Q: What does DFT-r2SCAN give for LiTlSSe (I212121)?
A: The hole effective mass (harmonic mean over directions) is 0.490 m_e.

Task: estimate the TASK result for CdHgZn2S4 (I-4, No. 82).
Answer: hole effective mass (harmonic mean over directions) 0.401 m_e